Relaxed structures from a DFT study of Ti on B's site at the perfect screw dislocation in BN (F-43m)

They can include metastable forms and reference structures, such as a clean host or a free molecule. Learned potentials proposed many of the starting structures, and made any amorphous part.

The defect in the dipole's cell (B287N288Ti, charge +1), relaxed in r2SCAN:
576
Lattice="13.5706 -12.5353 1.2763 13.1723 12.5353 -1.2763 0 0 10.2107" pbc="T T T"
B 9.374 6.49 -0.495
N 9.374 8.041 -0.484
N 10.878 3.884 -0.36
N 16.782 6.029 -0.352
B 18.261 6.56 -0.424
B 10.858 8.558 -0.36
N 15.316 3.93 -0.271
B 12.353 4.416 -0.316
B 16.781 4.472 -0.322
N 12.347 5.978 -0.343
B 13.82 6.516 -0.315
N 13.815 8.08 -0.292
B 15.285 8.619 -0.281
N 10.858 10.115 -0.281
N 13.874 1.821 -0.155
B 15.325 2.367 -0.189
N 15.268 10.186 -0.203
B 12.318 10.664 -0.186
N 12.476 -0.291 0.032
B 9.507 0.194 0.011
B 25.108 0.19 -0.016
B 2.748 0.282 0.022
B 13.913 0.254 -0.017
B 16.912 -1.816 0.188
N 8.154 -0.384 0.249
B 7.05 0.388 0.244
N 2.708 1.85 0.17
N 11.049 -2.399 0.256
B 4.161 2.396 0.251
N 4.16 3.949 0.34
N 19.889 -2.405 0.434
N 9.574 -4.479 0.463
B 19.917 -3.945 0.49
B 8.085 -1.856 0.486
N 7.131 1.864 0.503
N 21.99 3.951 0.536
B 5.639 4.471 0.455
B 21.963 2.451 0.591
B 7.131 6.525 0.592
B 21.37 -1.958 0.67
N 21.242 -0.511 0.706
B 6.574 -3.893 0.773
N 6.572 -2.332 0.82
N 20.479 1.869 0.818
B 8.65 2.329 0.789
N 8.64 3.891 0.757
B 19.001 4.486 0.834
N 10.121 5.968 0.831
N 19.009 6.034 0.807
N 5.087 -4.417 0.871
N 17.529 3.954 0.946
B 10.128 4.407 0.857
B 11.603 6.491 0.909
B 16.038 6.545 0.944
N 11.601 8.05 0.933
B 20.275 0.372 0.984
B 17.522 2.402 1.036
N 13.102 3.903 0.995
B 14.569 4.443 0.993
N 14.565 6.006 0.964
N 16.033 8.107 0.965
B 13.072 8.59 0.994
B 3.556 -1.808 1.082
N 11.662 1.796 1.077
N 16.078 1.85 1.114
B 13.118 2.337 1.078
N 13.061 10.157 1.073
B 14.519 10.702 1.115
N 25.863 -0.299 1.233
Ti 22.726 0.293 1.24
N 10.292 -0.319 1.344
N 14.67 -0.264 1.302
N 3.502 -0.235 1.252
N 18.995 -0.219 1.329
B 11.717 0.224 1.266
B 0.561 0.251 1.286
B 4.926 0.322 1.332
B 16.104 0.284 1.256
B 14.707 -1.832 1.433
N 11.832 -10.751 1.5
B 13.317 -10.2 1.49
N 13.254 -2.373 1.471
N 17.675 -2.34 1.545
B 10.3 -1.876 1.529
N 4.908 1.878 1.524
N 13.298 -8.631 1.565
B 14.772 -8.092 1.565
N 14.763 -6.53 1.59
B 11.804 -6.023 1.64
B 16.236 -5.997 1.611
N 11.798 -4.47 1.61
N 16.227 -4.434 1.587
B 13.267 -3.934 1.552
B 17.698 -3.912 1.624
B 19.131 -1.825 1.573
B 10.334 -8.094 1.704
N 10.32 -6.549 1.72
N 8.838 -2.415 1.707
B 6.368 2.409 1.706
N 19.211 -6.514 1.751
B 8.829 -3.943 1.781
N 22.752 2.07 1.774
N 6.389 3.944 1.778
N 20.699 -4.45 1.853
B 7.885 4.435 1.945
B 21.236 4.489 1.924
N 7.884 5.992 1.936
B 7.323 -5.983 1.963
N 7.328 -4.435 1.967
B 22.2 -3.957 2.015
N 22.208 -2.398 2.059
N 19.752 3.961 2.07
B 9.374 6.497 2.056
B 18.261 6.562 2.13
N 9.374 8.055 2.067
B 4.337 -3.895 2.203
N 9.428 1.777 2.225
B 19.719 2.43 2.16
N 10.878 3.884 2.193
B 12.353 4.416 2.237
B 16.782 4.473 2.233
N 12.347 5.979 2.209
N 16.783 6.03 2.201
B 13.821 6.516 2.238
B 10.86 8.563 2.196
N 4.319 -2.326 2.282
B 23.706 -1.907 2.278
B 5.79 -1.792 2.251
N 18.271 1.885 2.323
B 10.895 2.314 2.277
N 15.317 3.93 2.282
N 13.816 8.08 2.262
B 15.286 8.62 2.272
N 10.862 10.117 2.282
N 13.875 1.822 2.398
B 15.326 2.367 2.366
N 15.27 10.187 2.351
B 12.324 10.672 2.374
N 1.31 -0.263 2.526
N 5.699 -0.205 2.533
B 13.914 0.254 2.538
B 18.264 0.33 2.516
N 12.476 -0.29 2.585
N 23.802 -0.347 2.59
N 16.858 -0.236 2.591
B 9.508 0.195 2.563
B 25.165 0.232 2.581
B 2.75 0.284 2.575
N 14.076 -10.712 2.715
B 15.534 -10.168 2.747
B 12.503 -1.855 2.725
B 16.917 -1.812 2.748
N 2.711 1.852 2.722
N 15.519 -8.604 2.829
N 14.015 -4.447 2.84
B 15.482 -3.914 2.831
N 11.05 -2.397 2.809
N 15.463 -2.348 2.753
N 8.154 -0.384 2.802
B 7.05 0.388 2.796
B 4.163 2.397 2.804
B 11.108 -10.135 2.892
N 11.095 -8.598 2.928
B 12.568 -8.088 2.876
B 16.988 -8.067 2.881
N 12.553 -6.536 2.896
N 16.985 -6.508 2.908
B 14.025 -6.007 2.867
B 11.053 -3.948 2.898
N 4.162 3.952 2.892
B 9.573 -6.015 3.046
B 18.465 -5.985 2.98
N 9.575 -4.475 3.016
N 18.461 -4.421 2.956
B 19.948 -3.905 3.047
N 19.947 -2.327 2.989
B 8.085 -1.855 3.039
B 5.64 4.474 3.007
N 7.131 1.865 3.056
B 22.01 2.443 3.122
N 21.991 3.971 3.133
B 7.131 6.532 3.143
N 8.075 -6.514 3.179
B 6.574 -3.891 3.327
B 21.463 -1.846 3.266
B 8.65 2.33 3.341
N 8.64 3.892 3.309
N 5.087 -4.416 3.424
N 6.572 -2.331 3.373
N 21.57 -0.33 3.385
N 20.495 1.901 3.366
B 10.128 4.408 3.408
B 18.999 4.492 3.394
N 10.121 5.97 3.381
N 19.008 6.038 3.363
N 13.102 3.902 3.547
N 17.527 3.958 3.501
B 14.569 4.443 3.546
N 14.565 6.006 3.516
B 11.603 6.492 3.461
B 16.038 6.545 3.497
N 11.601 8.051 3.484
N 16.033 8.108 3.518
B 13.073 8.59 3.546
B 3.557 -1.807 3.636
B 20.43 0.422 3.583
N 11.662 1.796 3.63
B 13.118 2.337 3.631
B 17.521 2.406 3.593
N 13.062 10.157 3.627
N 16.076 1.853 3.668
B 14.52 10.702 3.669
N 25.892 -0.285 3.809
N 3.503 -0.235 3.806
B 11.718 0.225 3.819
B 22.916 0.229 3.827
B 16.104 0.285 3.814
N 10.292 -0.319 3.897
N 14.669 -0.262 3.857
N 19.096 -0.197 3.869
B 0.574 0.258 3.853
B 4.927 0.323 3.885
N 11.875 -10.716 4.05
B 13.335 -10.181 4.04
N 13.254 -2.371 4.024
B 14.708 -1.83 3.987
N 13.31 -8.618 4.117
B 14.778 -8.084 4.119
N 14.769 -6.523 4.143
N 16.235 -4.426 4.138
B 13.269 -3.932 4.106
N 17.696 -2.323 4.096
B 10.3 -1.875 4.082
B 19.168 -1.797 4.128
N 4.909 1.879 4.077
B 11.806 -6.018 4.196
B 16.242 -5.99 4.164
N 11.8 -4.467 4.164
B 17.71 -3.898 4.176
N 22.799 1.811 4.196
B 10.328 -8.078 4.277
N 10.323 -6.539 4.279
N 19.214 -6.509 4.303
B 8.829 -3.94 4.337
N 8.838 -2.414 4.261
B 6.368 2.409 4.258
N 6.389 3.944 4.33
N 20.702 -4.442 4.403
B 7.322 -5.978 4.524
N 7.327 -4.431 4.523
B 7.885 4.436 4.496
B 21.246 4.481 4.469
N 7.883 5.992 4.486
B 22.196 -3.946 4.569
N 22.203 -2.397 4.618
N 19.751 3.965 4.626
B 9.373 6.497 4.606
N 9.373 8.051 4.616
B 19.727 2.433 4.704
N 10.878 3.884 4.744
B 18.26 6.563 4.685
B 10.854 8.568 4.74
B 4.337 -3.894 4.757
N 4.32 -2.325 4.836
B 23.677 -1.882 4.825
B 5.789 -1.791 4.805
N 9.428 1.777 4.777
B 10.895 2.314 4.829
N 15.316 3.931 4.835
B 12.353 4.415 4.789
B 16.781 4.474 4.787
N 12.347 5.977 4.76
N 16.782 6.031 4.755
B 13.821 6.516 4.79
N 13.816 8.079 4.813
B 15.286 8.619 4.825
N 10.852 10.128 4.82
N 18.275 1.886 4.872
B 15.325 2.368 4.919
N 15.27 10.186 4.904
B 12.313 10.672 4.919
N 23.673 -0.31 5.03
N 13.874 1.823 4.951
N 1.316 -0.262 5.085
N 12.476 -0.29 5.138
N 5.699 -0.205 5.086
N 16.873 -0.233 5.132
B 9.507 0.195 5.116
B 25.111 0.232 5.115
B 2.752 0.284 5.131
B 13.914 0.255 5.091
B 18.294 0.33 5.059
N 14.085 -10.706 5.269
B 15.538 -10.164 5.301
N 15.468 -2.346 5.303
B 12.503 -1.854 5.278
B 16.925 -1.808 5.296
B 7.05 0.388 5.348
N 2.712 1.852 5.277
B 11.103 -10.194 5.41
N 15.522 -8.601 5.383
B 12.56 -8.102 5.429
B 16.989 -8.065 5.434
N 12.549 -6.543 5.449
B 14.024 -6.009 5.42
N 14.016 -4.448 5.392
B 15.485 -3.912 5.383
N 11.049 -2.397 5.362
N 8.154 -0.383 5.355
B 4.163 2.397 5.357
N 4.162 3.951 5.445
N 11.08 -8.631 5.479
N 16.986 -6.507 5.461
B 18.465 -5.984 5.532
N 18.461 -4.421 5.509
B 11.053 -3.948 5.452
N 19.943 -2.335 5.544
B 9.572 -6.014 5.604
N 9.575 -4.474 5.572
B 19.945 -3.906 5.599
B 8.085 -1.854 5.593
N 7.13 1.864 5.608
B 22.015 2.352 5.631
B 5.639 4.472 5.559
N 8.075 -6.513 5.74
N 22.006 3.91 5.651
B 7.129 6.526 5.695
B 21.449 -1.857 5.838
B 6.574 -3.89 5.882
N 6.572 -2.331 5.927
N 20.495 1.879 5.907
B 8.649 2.329 5.893
N 8.64 3.89 5.861
B 19.002 4.488 5.943
N 10.12 5.966 5.932
N 19.008 6.036 5.917
N 5.086 -4.415 5.978
N 21.52 -0.374 6.033
B 10.127 4.406 5.959
B 11.602 6.49 6.01
N 11.6 8.046 6.03
B 20.413 0.396 6.127
B 17.524 2.403 6.142
N 13.101 3.903 6.1
N 17.528 3.956 6.053
B 14.568 4.443 6.098
N 14.564 6.006 6.069
B 16.037 6.545 6.05
N 16.032 8.107 6.071
B 13.07 8.588 6.095
B 3.557 -1.808 6.189
N 11.661 1.796 6.182
N 16.078 1.852 6.219
B 13.117 2.338 6.184
N 13.058 10.155 6.174
B 14.517 10.701 6.219
N 25.859 -0.292 6.343
B 22.883 0.195 6.333
N 10.291 -0.319 6.45
N 14.672 -0.263 6.407
N 3.504 -0.235 6.36
N 19.072 -0.205 6.413
B 11.717 0.224 6.371
B 0.558 0.254 6.397
B 4.927 0.322 6.439
B 16.111 0.285 6.361
B 14.709 -1.831 6.537
N 11.867 -10.731 6.595
B 13.328 -10.189 6.59
N 13.254 -2.373 6.576
N 17.69 -2.328 6.647
B 10.3 -1.876 6.635
N 4.907 1.877 6.63
N 13.304 -8.625 6.67
B 14.775 -8.088 6.671
N 14.766 -6.526 6.695
B 11.802 -6.027 6.748
B 16.24 -5.992 6.716
N 11.798 -4.472 6.716
N 16.233 -4.429 6.691
B 13.267 -3.935 6.658
B 17.707 -3.902 6.727
B 19.158 -1.801 6.676
N 22.797 1.778 6.732
B 10.326 -8.109 6.818
N 10.32 -6.555 6.829
N 8.837 -2.414 6.815
B 6.367 2.407 6.811
N 19.212 -6.512 6.855
B 8.828 -3.942 6.89
N 6.387 3.941 6.883
N 20.699 -4.451 6.955
B 7.883 4.432 7.049
B 21.252 4.447 7.009
N 7.881 5.984 7.039
B 7.325 -5.984 7.075
N 7.327 -4.434 7.077
B 22.195 -3.962 7.121
N 22.204 -2.426 7.172
B 19.734 2.417 7.247
N 19.755 3.951 7.174
B 9.372 6.487 7.158
B 18.26 6.561 7.235
N 9.372 8.032 7.168
B 4.337 -3.894 7.31
N 9.428 1.777 7.33
N 10.878 3.884 7.297
B 12.352 4.416 7.342
B 16.781 4.473 7.337
N 12.346 5.978 7.313
N 16.781 6.03 7.307
B 13.819 6.516 7.343
B 10.856 8.551 7.286
N 4.319 -2.326 7.389
B 23.674 -1.902 7.362
B 5.789 -1.791 7.358
N 18.277 1.879 7.423
B 10.894 2.315 7.382
N 15.315 3.93 7.387
N 13.814 8.079 7.365
B 15.285 8.619 7.377
N 10.854 10.094 7.359
N 23.672 -0.336 7.536
N 13.874 1.822 7.503
B 15.325 2.367 7.47
N 15.268 10.186 7.455
B 12.312 10.66 7.466
N 1.307 -0.265 7.631
N 5.699 -0.205 7.639
B 13.913 0.254 7.641
B 18.289 0.324 7.605
N 12.476 -0.291 7.689
N 16.869 -0.237 7.684
B 9.507 0.195 7.669
B 25.102 0.218 7.65
B 2.748 0.282 7.681
N 14.077 -10.712 7.821
B 12.502 -1.856 7.829
B 16.919 -1.812 7.846
N 2.707 1.849 7.829
B 15.533 -10.168 7.853
N 15.517 -8.605 7.935
N 14.013 -4.452 7.944
B 15.481 -3.916 7.934
N 11.049 -2.399 7.914
N 15.463 -2.349 7.855
N 8.154 -0.384 7.908
B 7.05 0.388 7.902
B 4.16 2.395 7.91
B 11.094 -10.214 7.951
N 11.075 -8.646 8.03
B 12.554 -8.111 7.98
B 16.986 -8.069 7.986
N 12.545 -6.55 8.001
N 16.983 -6.511 8.013
B 14.02 -6.014 7.972
B 11.052 -3.953 8.004
N 4.158 3.947 7.998
B 18.461 -5.99 8.084
N 9.574 -4.481 8.123
N 18.456 -4.428 8.061
B 19.939 -3.917 8.149
N 19.936 -2.347 8.095
B 8.085 -1.855 8.145
B 5.636 4.467 8.111
B 9.572 -6.027 8.151
N 7.13 1.864 8.161
B 22.009 2.327 8.195
N 22.007 3.892 8.203
B 7.125 6.517 8.246
N 8.08 -6.534 8.283
B 6.574 -3.892 8.432
B 21.443 -1.882 8.375
B 8.649 2.329 8.446
N 8.64 3.89 8.415
N 5.086 -4.416 8.53
N 6.572 -2.331 8.48
N 20.498 1.859 8.462
B 10.128 4.406 8.514
B 19.002 4.483 8.489
N 10.12 5.965 8.487
N 19.009 6.032 8.466
N 21.527 -0.401 8.564
N 17.527 3.954 8.603
N 14.564 6.006 8.622
B 11.602 6.49 8.566
B 16.037 6.545 8.602
N 11.599 8.048 8.588
N 16.032 8.107 8.623
B 13.07 8.588 8.649
B 3.555 -1.808 8.741
B 20.419 0.37 8.67
N 11.661 1.796 8.735
B 13.117 2.337 8.736
B 17.522 2.401 8.689
N 13.101 3.903 8.653
B 14.568 4.443 8.651
N 13.058 10.154 8.728
B 22.891 0.131 8.823
N 16.076 1.85 8.77
B 14.517 10.7 8.771
N 25.863 -0.301 8.884
N 3.501 -0.236 8.911
B 0.557 0.249 8.944
B 11.717 0.224 8.923
B 16.103 0.282 8.909
N 10.292 -0.32 9.002
N 14.668 -0.264 8.957
N 19.073 -0.218 8.971
B 4.926 0.322 8.99
N 11.858 -10.743 9.145
B 13.319 -10.197 9.141
N 13.252 -2.375 9.128
B 14.705 -1.833 9.089
N 13.299 -8.631 9.222
B 14.77 -8.093 9.223
N 14.763 -6.53 9.248
N 16.228 -4.434 9.243
B 13.265 -3.937 9.21
N 17.68 -2.336 9.198
B 10.3 -1.877 9.187
B 19.143 -1.822 9.224
N 4.907 1.877 9.183
B 11.8 -6.032 9.299
B 16.235 -5.997 9.268
N 11.796 -4.475 9.268
B 17.699 -3.911 9.279
N 22.805 1.744 9.308
B 10.325 -8.121 9.365
N 10.318 -6.562 9.38
N 19.207 -6.52 9.408
B 8.828 -3.944 9.44
N 8.838 -2.416 9.366
B 6.367 2.407 9.364
N 6.388 3.941 9.437
N 20.69 -4.469 9.508
B 21.241 4.468 9.548
B 7.325 -5.987 9.619
N 7.328 -4.437 9.625
B 7.884 4.433 9.603
N 7.883 5.987 9.594
B 22.189 -3.985 9.668
N 22.188 -2.464 9.713
N 19.753 3.95 9.722
B 19.726 2.418 9.789
B 4.337 -3.895 9.862
N 4.319 -2.326 9.941
B 23.679 -1.952 9.893
B 5.789 -1.792 9.909
N 9.428 1.777 9.883
B 10.895 2.314 9.935
N 23.711 -0.444 9.986
N 18.273 1.878 9.972
B 18.263 0.322 10.147
N 1.307 -0.265 10.182
N 5.699 -0.206 10.191
N 16.856 -0.24 10.232
N 14.068 -10.716 10.375
B 15.528 -10.171 10.407
N 15.461 -2.351 10.408
B 12.503 -1.856 10.382
B 11.091 -10.225 10.506
N 15.514 -8.609 10.488
B 12.553 -8.114 10.532
B 16.984 -8.072 10.539
B 14.019 -6.016 10.525
N 14.011 -4.453 10.497
B 15.479 -3.918 10.488
N 11.071 -8.65 10.584
N 12.544 -6.552 10.554
N 16.978 -6.517 10.566
B 18.455 -5.998 10.637
N 18.443 -4.445 10.614
B 11.052 -3.952 10.555
B 9.572 -6.022 10.699
N 8.076 -6.525 10.828
